Simulation summary

bixbyite yttria, O vacancy defect next to a Si-on-Y substitution, charge +2, spin 1/2, on the Y site with 6 O at a mean 2.28 Å, about C1 symmetry, nucleus: Y with 5 O at 2.19 to 2.46 Å, with the most spin / HSE06 (remark: hardly checked against measurements for such a metal; the orbital term is left out, and may be large; the isotropic part lacks core polarization) / isotropic hyperfine constant a of yttrium-89: -84.0 MHz / Y-89 axial HFCC b (A∥ = a_iso + 2b): -6.03 MHz
wurtzite AlN (P63mc), Ti on Al's site next to Y on Al's site, charge -1, spin 1, about Cs symmetry, nucleus: Y with 5 N at 2.12 to 2.80 Å, part of the defect, 3.11 Å from the atom with the most spin / DD-PBE0 on HSE06 geometries (remark: hardly checked against measurements for such a metal; the isotropic part lacks core polarization) / isotropic hyperfine constant a of yttrium-89: 1.32 MHz / Y-89 axial HFCC b (A∥ = a_iso + 2b): -0.44 MHz